First-principles data

We ran rSCAN on tetragonal TiSi2C3 in No. 119 (remark: doubtful: it includes the strain energy of another functional's geometry) and found that its energy of formation is -0.22 eV per atom.